Formula	Symmetry	Functional	Remark	Piezoelectric strain coefficient d15 [pC/N]	Piezoelectric strain coefficient d31 [pC/N]	Piezoelectric strain coefficient d33 [pC/N]
tetragonal TaRhO₄	I4₁md	r2SCAN	signs depend on the cell's orientation	-5.1	-0.4	2.3